1. CoCp(CO)2 adsorbed on Si-terminated CoSi2(111) precovered with 2.0 (Cp) per nm², 1.49 nm² surface supercell: rev-vdW-DF2 (remark: the search may have missed a lower arrangement of the layer) shortest bond from adsorbate Co to surface Si 2.39 Å, shortest bond from adsorbate Co to surface Co 2.67 Å, shortest bond from adsorbate C to surface Co 1.81 Å, longest Co-C bond length within the adsorbate 2.16 Å, longest C-C bond length within the adsorbate 1.45 Å, longest C-O bond length within the adsorbate 1.19 Å